DFT results

Crystal & Symmetry & Method & rms Fermi velocity √⟨v_F²⟩ [×10⁶ m/s] & Allen–Dynes logarithmically averaged phonon energy [meV] & Root-mean-square phonon energy ħω_2 weighted by electron–phonon coupling [meV] & Electron-phonon coupling constant λ times mean square phonon energy [meV²] & Phonon energy at which the cumulative electron-phonon coupling λ(ω) reaches half its total [meV] & Energy of the highest-frequency phonon mode [meV] \\
\hline
Pr4C2Cl5 & Immm & DFT (r2SCAN) & 0.41 & 10 & 25 & 270 & 7.5 & 150 \\
hexagonal close-packed Zn & - & DFT (r2SCAN) & 1.58 & 11 & 14 & 87 & 10 & 28 \\
α-Ce & Fm-3m & PBEsol+SOC & 0.32 & 10 & 12 & 36 & 10 & 17 \\
Sr2PdPt3Al4 & P-4m2 & PBEsol+SOC & 0.51 & 9.9 & 17 & 120 & 9.3 & 39 \\